## orthorhombic As4 S2 Se1 in Pnma, no. 62
DD-r2SCANH with spin-orbit coupling results
Eg^dir − Eg (DD-r2SCANH): 0.07 eV

## ThAgPO in P4/nmm
DFT-r2SCAN results
shear modulus μ: 66 GPa
Young's modulus: 168 GPa

## trigonal Al3 B1 C3 in P-3c1, no. 165
DFT-r2SCAN results
calculated density: 2.66 g/cm^3
energy relative to competing phases: -31 meV per atom
E_coh: 5.91 eV per atom
lab value: Al3 B1 C3 (phase not stated): density 2.58 g/cm³ (ceramic)

## Sc3PdAl2 in Fd-3m
DFT-r2SCAN results
magnetic moment: 0.13 μB per atom